DFT results

We ran HSE06 on a (10$\bar{1}$1)-oriented surface of Ni$_{7}$Nb$_{6}$ in R$\bar{3}$m, rhombohedral (4.1 Å film) and found that its electron work function is 4.0 eV.
We ran PBEsol on the (100) surface of ZrTa2C in Cmmm (4.8 Å film) and found that its electron work function is 4.4 eV.
When a two-dimensional crystal of TiSe$_{2}$ is calculated with BEEF-vdW, the electron work function is 5.6 eV.
When the (100) surface of Sc2Cu2Zn in P4/mbm (10.5 Å film) is calculated with PBEsol, the electron work function is 3.3 eV.
We ran PBEsol on a (001)-oriented slab of AlPd$_{8}$ (about 8 Å thick, with In for the outermost Al) and found that its electron work function is 5.1 eV.
When a (100)-oriented surface of W$_{8}$Nb in I4/mmm, tetragonal (14.3 Å film) is calculated with HSE12, the electron work function is 4.4 eV.
We ran AM05 on the (10-10) surface of Mg4Pd2Ag3 in P-3m1 (7.8 Å film) and found that its electron work function is 3.6 eV.
We ran PBEsol+SOC on a (001)-oriented surface of SnGaMn in I4/mmm, tetragonal (18.3 Å film) and found that its electron work function is 4.7 eV.
When a (010)-oriented surface of Pd$_{5}$PtGeSi$_{2}$ in Amm2, orthorhombic (22.3 Å film) is calculated with r2SCAN+SOC, the electron work function is 4.6 eV.
When a (001)-oriented surface of VTi$_{4}$N$_{4}$ in I4/m, tetragonal (4.2 Å film) is calculated with r2SCAN, the electron work function is 2.9 eV.
When the (010) surface of Ge5Si3C2 in Imm2 (7.3 Å film) is calculated with LDA, the electron work function is 4.9 eV.
When a (110)-oriented surface of Cu$_{2}$PtCo in P4mm, tetragonal (7.5 Å film) is calculated with HISS, the electron work function is 4.6 eV.
We ran EV93 on a (110)-oriented surface of InMgBa$_{4}$ in P4/mmm, tetragonal (6.0 Å film) and found that its electron work function is 2.1 eV.
When the (101) surface of Mg5Pd4In4 in I4/m (9.9 Å film) is calculated with r2SCAN, the electron work function is 3.7 eV.
When a (010)-oriented surface of Pt$_{6}$Co$_{5}$W in Cmmm, orthorhombic (11.3 Å film) is calculated with HSE06, the electron work function is 4.6 eV.
When a (001)-oriented surface of Mo$_{2}$Nb$_{2}$TaSi$_{10}$ in Fmmm, orthorhombic (11.4 Å film) is calculated with r2SCAN+D3(BJ), the electron work function is 3.8 eV.
We ran HSE06 on a (001) film of LaCuIn2 (about 11 Å thick (on the ordered crystal's own axes), with Ga for the outermost In) and found that its electron work function is 3.9 eV.
When the (110) surface of PtNi2CuAl2 in P4mm (8.2 Å film) is calculated with r2SCAN, the electron work function is 5.0 eV.
We ran r2SCAN on a (0001)-oriented surface of AuCo$_{2}$Sc$_{4}$ in R$\bar{3}$m, rhombohedral (14.2 Å film) and found that its electron work function is 2.7 eV.
When a (110)-oriented surface of Zn$_{4}$Ag$_{3}$Rh in P4/mmm, tetragonal (10.8 Å film) is calculated with LDA, the electron work function is 4.5 eV.
We ran HSE12s on the (11-20) surface of Fe2PtNi in R-3m (5.2 Å film) and found that its electron work function is 4.2 eV.
When a (11$\bar{2}$0)-oriented slab of ZnLa$_{3}$N (about 11 Å thick (on the ordered crystal's own axes), with Nd for the outermost La) is calculated with PBEsol, the electron work function is 2.3 eV.
We ran PBEsol on the (010) surface of LaPd2Sn2 in C2/m (3.4 Å film) and found that its electron work function is 4.1 eV.
We ran r2SCAN on a (100) film of CaCo2P2 (about 8 Å thick (on the ordered crystal's own axes)) and found that its electron work function is 3.9 eV.